Calculations on LiCo3Ga4 [Pmmm, no. 47] with DFT (r2SCAN) yield a largest atomic moment of 1.01 μB, a magnetisation of 0.00 T, a size of the spin polarisation at Fermi level of 0.00 % and a lead of parallel spins over the best other order of -5 meV per magnetic atom.
With DFT (r2SCAN), we obtain for Laves phase Ti2Ni3Si a largest atomic moment of 0.57 μB, a magnetisation of 0.26 T, a size of the spin polarisation at Fermi level of 42 % and a lead of parallel spins over the best other order of 5 meV per magnetic atom.
Calculations on Zr2Ag3 [P4/nmm] with DFT (r2SCAN) yield a largest atomic moment of 0.32 μB, a magnetisation of 0.00 T, a size of the spin polarisation at Fermi level of 0.00 % and a lead of parallel spins over the best other order of -4 meV per magnetic atom.
Calculations on TcFeAl [I4mm, no. 107] with DFT (r2SCAN) yield a largest atomic moment of 2.28 μB, a magnetisation of 0.00 T, a size of the spin polarisation at Fermi level of 0.00 % and a lead of parallel spins over the best other order of -124 meV per magnetic atom.
Calculations on UFeAs2 [P4/nmm, no. 129] with DFT (r2SCAN) yield a largest atomic moment of 2.94 μB, a magnetisation of 0.00 T and a size of the spin polarisation at Fermi level of 0.00 %.
With DFT (r2SCAN), we obtain for GeNbTe6 [C2/m] a largest atomic moment of 0.22 μB, a magnetisation of 0.00 T, a size of the spin polarisation at Fermi level of 0.00 % and a lead of parallel spins over the best other order of -5 meV per magnetic atom.
Calculations on Ni2GaO2(BO3) ludwigite with r2SCAN+U yield a largest atomic moment of 1.70 μB, a magnetisation of 0.00 T and a lead of parallel spins over the best other order of -5 meV per magnetic atom.
Calculations on W2Mn3Si [P63/mmc, no. 194] with DFT (r2SCAN) yield a largest atomic moment of 1.90 μB, a magnetisation of 0.00 T, a size of the spin polarisation at Fermi level of 0.00 % and a lead of parallel spins over the best other order of -23 meV per magnetic atom.